PtS2, neutral Pt-on-S antisite (PtS) in a sheet, simulation box of 36 atoms
functional: mBEEF
remark: doubtful
ionization energy: 6.58 eV

Hf5In (#189), (10-10) surface, 18.8 Å thick film
functional: HSE12
density of states within about 0.2 eV of the Fermi level: 0.473 states/eV per atom